| Formula | Space group | Case | Theory | Remark | Result | expt. |
|---|---|---|---|---|---|---|
| Ir2Cu2S3O3 | Cm | - | r²SCAN | - | mean atomic volume 14.9 Å³ per atom | - |
| NbVAu10 | C2/m | - | HSE | not the ground state | ΔE_f -0.04 eV per atom | - |
| Ca2Pt2GaSn3(0 1 0) surface | Cm | film 10.9 angstroms in thickness | GGA-PBEsol | - | workfunction 3.93 eV | - |
| ordered Cd0.5Zn0.5S0.5Se0.5(1 0 0) surface | Pmn21 | film 14.2 angstroms in thickness | r²SCAN | - | ionization potential (IP) 6.12 eV | - |
| Ru6Pt | C2/m | - | GGA-PBEsol | - | ΔE_f 0.07 eV per atom | - |
| ordered Hf0.75Ti0.25S1.75Se0.25 | Cm | Se(S)^0 center (site 3 of 7), calculated in a cell of 36 atoms | r2SCAN+D3(BJ) | - | mean outward relaxation of the nearest neighbours around the defect 0.028 Å; largest atomic shift in the host crystal 0.041 Å | - |
| cesium dibromoiodide (CsIBr2) | R-3m | (11-20) slab, film 6.4 angstroms in thickness | HSE | - | average nearest-neighbor distance 2.955 Å; vertical distance between the film's topmost and bottommost nuclei 3.867 Å; shortest interatomic distance 2.708 Å | - |
| CaNbPd6 | P4/mmm | neutral Pd vacancy (next to 4 Nb and 8 Pd), 32-atom cell, from the pure elements | HSE | doubtful: it includes the strain energy of another functional's geometry | E_form 2.10 eV | - |
| ordered Sc1.5Al0.5N | P63/mmc | As(N) center, site fraction 1/16 | SevenNet-l3i5 (machine-learned potential) | - | energy of substitution 2.86 eV | - |
| calcium metagermanate wollastonite | - | Bi(Ge) center (site 2 of 3), site fraction 1/6 | MACE-MPA-0 (machine-learned potential) | - | energy of substitution 3.32 eV | - |
| L12 Ni3In | - | Bi(In) center, site fraction 1/8 | PBEsol+DMFT | - | largest persistent d-electron local moment in the paramagnet 0.184 μB; max. instantaneous d moment 0.999 μB | - |
| NaTl2AlF6(1 1 0) surface | Fm-3m | film 5.9 angstroms in thickness | HSE | - | computed smallest direct gap 5.444 eV | - |
| ordered Si0.5Ge0.5 | R3 | Mg(Si) center (site 3 of 4), site fraction 1/24 | HSE | - | computed largest energy gap near the Fermi level 0.594 eV; computed highest occupied to lowest unoccupied eigenvalue gap 0.000 eV | Si0.5Ge0.5 (alloy, amorphous): optical gap 1.45 eV (film, hydrogenated a-Si,Ge:H, about 50 at.% Ge, glow discharge, Tauc plot) |
| ordered Hg0.5Zn0.5S | P-4m2 | Cd(Hg) center, site fraction 1/8 | GGA-PBEsol | - | energy of substitution -0.89 eV | - |
| ZrNi2Si2 | I4/mmm | - | GGA-PBEsol | - | DOS near E_F (about ±0.2 eV) 0.594 states/eV per atom | - |
| YNi2Ge | - | (10-10) slab, about 10 Å thick, orientation given in the ordered crystal's axes, with gold in place of the outermost nickel | r²SCAN | - | workfunction 3.67 eV | - |